| compound | symmetry | theory | result |
|---|---|---|---|
| LaYPtPd | F-43m | vdW-DF-C09 | near-Fermi-level density of states (DOS, window half-width ≈ 0.2 eV) 0.709 states/eV per atom; avg. Fermi velocity vF 5.659 10⁵ m/s |
| NbNiSn | F-43m | RPA@r2SCAN | formation energy -0.22 eV atom⁻¹ |